First-principles data

Crystal & Space group & System & Method & Result \\
\hline
hexagonal germanium(IV) oxide & - & Ga$_{\mathrm{Ge}}$ center & r²SCAN & Bader charge of the Ga atom in charge state +3 1.96 e; Bader charge of the Ga atom in charge state -1 1.99 e \\
lead zirconate titanate 50/50 (Pb$_2$ZrTiO$_6$) & No. 160 & Ga$_{\mathrm{Zr}}$ center & r²SCAN & Bader charge of the Ga atom in charge state +1 1.98 e; Bader charge of the Ga atom in charge state -1 1.99 e \\